Calculated properties

O vacancy–NH complex near the amorphous SiO$_{2}$/amorphous InGaZnO$_{4}$ interface (model 2), d$_{int}$ = 3.2 Å (in a-InGaZnO$_{4}$, from interface #1) by DFT-HSE06 (remark: one site in one model; the passivant doesn't stay bonded at the defect; not checked against measurements) -> E$_{b}$ (positive if bound) relative to an isolated NH radical at fixed charge 0 5.21 eV, NH binding energy E$_{b}$ (vs. free radical, E$_{F}$ at the a-InGaZnO$_{4}$ CBM, positive = bound) 5.21 eV
V_O + NH complex near the a-Al$_{2}$O$_{3}$/a-InGaZnO$_{4}$ interface, d$_{int}$ = 0.7 Å (in a-InGaZnO$_{4}$, from interface #2) by DFT-HSE06 (remark: one site in one model; a lower structure may be missing; not checked against measurements) -> NH binding energy E$_{b}$ (vs. free radical, E$_{F}$ at the a-InGaZnO$_{4}$ CBM, positive = bound) 4.87 eV
V_O + NH complex near the a-HfO$_{2}$/a-In$_{2}$O$_{3}$ interface, d$_{int}$ = 2.4 Å (in a-In$_{2}$O$_{3}$, from interface #1) by DFT-HSE06 (remark: one site in one model; a lower structure may be missing; the passivant doesn't stay bonded at the defect; includes a wider rearrangement of the stack; its depth differs with its charge; not checked against measurements) -> E$_{b}$ (positive if bound) relative to an isolated NH radical at fixed charge +2 1.49 eV